Computed values

DFT-r2SCAN predicts that an O atom (bonded to 2 Ga and 1 Zn; 2.64 Å from the defect) at interstitial H (charge -1; as H on metal; nearest metals Zn at 1.7 Å, Ga at 1.7 Å, Zn at 3.1 Å, Ga at 3.2 Å and Zn at 3.2 Å) in amorphous GaZnO_x (Ga/Zn = 5/1) (remark: not checked against measurements; a learned potential made the glass; usually not the lowest form at this charge; includes a lasting rearrangement of the glass; without the cell's charged background, about 0.2 eV higher per unit of positive charge; with the core hole its sign may differ) has a ΔEB(O 1s, initial state) with respect to the pristine-film O average of -0.07 eV and a defect-induced initial-state shift in the O 1s binding energy of the same atom of 0.00 eV.
harmonic transition-state theory on RPBE//rev-vdW-DF2 gives the reaction Mo(N(CH3)2)(NH2)* → Mo(HN(CH3)2)(NH)* on Mo/N-terminated β-Mo2N(001) a log₁₀ of the forward rate constant kf (s⁻¹) at 200 °C of -1.9, a log₁₀ of the forward rate constant kf (s⁻¹) at 300 °C of 0.9, a log₁₀ of the forward rate constant kf (s⁻¹) at 400 °C of 2.9 and a log₁₀ of the backward rate constant kb (s⁻¹) at 300 °C of 5.4.